Calculated properties

According to r2SCAN+rVV10, Cu2Ga3 (P4/mmm) has a volume of 14.2 Å3/atom. At the r2SCAN, against HSE06's band edges level, the point defect Na_{Mg} in LiMg15Al2Te18 (No. 2) shows a donor ionization energy of 1.44 eV, a defect acceptor level above the valence band edge of 1.49 eV and a depth of the defect's deepest level from the nearer band edge of 1.44 eV. According to r2SCAN+rVV10, NiNbF8 (No. 2) has a mass per unit volume of 3.92 g/cc, a formation energy ΔEcp relative to the most competing phases of 22 meV per atom and a cohesion energy of 4.67 eV per atom. According to r2SCANh, Cu12Hg5BeIn12S30 (No. 1) has a calculated Eg of 0.77 eV. According to HSE, Mo3Al2C (P4132) has a volume of 13.2 Å3/atom. At the r²SCAN level, YCu6Al6 (No. 71) shows a volume of 14.3 Å3/atom. According to r²SCAN, the (1-10) surface of TaWFeCoGeSi (P1) (no spin) has a surface formation energy of 2.69 J m⁻². According to r²SCAN, InTi8Sn7F48 (No. 123) has a mass per unit volume of 2.99 g/cc, a formation energy ΔEcp relative to the most competing phases of 60 meV per atom and a cohesion energy of 4.79 eV per atom. At the r²SCAN level, Sr2SnSiN4 (No. 4) shows a volume of 14.9 Å3/atom. At the r2SCAN+U level, CuRu2O6 (No. 2) shows a calculated minimum vertical gap between the valence and conduction bands of 0.80 eV. At the HSE level, TiSnWO7 (P21/c) shows a calculated Eg of 2.94 eV. At the r²SCAN level, the CuP15 (010) surface (No. 14) shows a surface formation energy of 0.13 J m⁻². According to r²SCAN, the (110) surface of B33 TiNi (Cmcm) (no spin) has a WF of 3.09 eV. At the HSE level, Th3GeSi4 (No. 43) shows a volume of 22.2 Å3/atom. According to r²SCAN, SrCaO2 (R-3m) has a modulus of rigidity of 68 GPa and a Young's modulus (Y) of 167 GPa. At the r²SCAN level, LaAlTeO6 (No. 163) shows a volume of 13.0 Å3/atom.